| formula | space group | method | result |
|---|---|---|---|
| tetragonal Ag₂Cu₂O₃ | I4₁/amd | DFT (r2SCAN) | electron DOS mass mde 1.7 m₀; effective density of states for electrons at T = 300 K 5.7e+19 cm⁻³; gap to the next-higher conduction band in the same spin channel 0.22 eV; hole effective mass 2.5 m₀; DOS effective mass m*_DOS (holes) 3.7 m₀; effective density of states in the valence band at 300 K 1.8e+20 cm⁻³ |
| tetragonal Tb₂Re₃Si₅ | P4/mnc | DFT (r2SCAN) | PDOS(EF) of terbium 5d orbitals per eV per atom of Tb 0.36; PDOS(EF) of rhenium 5d orbitals per eV per atom of Re 0.65; PDOS(EF) of silicon 3p orbitals per eV per atom of Si 0.13 |
| Gd4SiCl6 | Pbam | r2SCAN+rVV10 | ΔHf -2.15 eV atom⁻¹ |
| tetragonal La₂Fe₃IrGe₄ | P4̄m2 | DFT (r2SCAN) | volume per atom 18.5 Å^3/atom |
| rhombohedral PaHIBr | R3m | r2SCAN+rVV10 | interband contribution to ε2 at 0.5 eV 9.2; interband contribution to ε2 at 0.75 eV 8.3; interband contribution to ε2 at 1 eV 14; interband contribution to ε2 at 1.25 eV 6.2; interband contribution to ε2 at 1.5 eV 1.7; interband contribution to ε2 at 2 eV 1.1 |
| Sc2CF2 | P-3m1 | r2SCAN + spin-orbit coupling | band gap Eg including spin-orbit coupling (r2SCAN) 1.25 eV |
| orthorhombic MnFe₆Ge₆ | Immm | DFT (r2SCAN) | resistivity × MFP, worst axis 20.3 ×10⁻¹⁶ Ω m²; current spin polarization 38 % |
| monoclinic Cu₆Sn₅ | - | DFT (r2SCAN) | Re(ε) at 633 nm -26; optical dielectric constant (imaginary part, 633 nm) 26 |